Sc3GaO6 (R-3, no. 148), P = 12 GPa by r²SCAN -> static relative permittivity 15.0
CdSnS2 (Cm, no. 8) by PBE+D3(BJ) (remark: doubtful) -> static relative permittivity 65.5
Mg4PCl5 (P-62m, no. 189) by PBE -> static relative permittivity 9.6
SnSiO4 (Cmmm, no. 65), +3% equibiaxial strain in (001) by PBEsol -> static relative permittivity 14.2
SnTiBa2O6 (Fm-3m, no. 225) by PBE -> static relative permittivity 36.5
TiLa2CaO6 (R-3, no. 148) by PBE -> static relative permittivity 121.8
delafossite AgAlO2 (R-3m) by PBE -> static relative permittivity 10.7
CdCa3O4 (Cmmm, no. 65), uniaxially strained by -1.5% along [100] by PBEsol -> static relative permittivity 15.5
MgH4ZnO4 (P2/m, no. 10), +1.2% equibiaxial strain in (100) by PBE+D3(BJ) -> static relative permittivity 8.4
TiSiO4 (Cmmm) by PBEsol (remark: doubtful) -> static relative permittivity 103.2 [measured: Ti0.5Si0.5O2 (alloy): static permittivity 23 (sol-gel film calcined at 600 C, 0.5 kHz to 13 MHz, approximate)]
MgO, uniaxially strained by +1.5% along [110] by PBE -> static relative permittivity 11.1 [measured: unstrained MgO (Fm-3m): static permittivity 10 (298 K)]
rock-salt AgCl (Fm-3m), +3% uniaxial strain along [001] by r2SCAN+D4 -> static relative permittivity 11.6 [measured: unstrained AgCl (rock salt (B1), Fm-3m): static permittivity 12.3 (at 1 MHz)]
SnZrBa2O6 (Fm-3m, no. 225), [001]–[110] shear strain: +1.2% by PBEsol -> static relative permittivity 28.7
zinc-blende GaN (F-43m), +2.4% biaxial strain in the (001) plane, other dimensions held by PBEsol -> static relative permittivity 11.4 [measured: unstrained GaN (zincblende, F-43m): static permittivity 9.3]
Al2KRbF8 (Cmmm, no. 65) by PBEsol -> static relative permittivity 9.0
marcasite-type OsP2 by r²SCAN (remark: doubtful) -> static relative permittivity 27.4